formula  method  remark  dissociation energy D_0 [eV]
the gas-phase dissociation IrMe(CO)⁻ → Ir(CO)⁻ + CH3  ωB97M-V//ωB97X-D3(BJ)  not checked against measurements; unsure, as CCSD(T) disagrees; includes a large, rough spin-orbit shift  3.59
the gas-phase dissociation Si(nPr)Cl3⁻ → SiCl3⁻ + nPr  ωB97M-V//ωB97X-D3(BJ)  not checked against measurements  1.18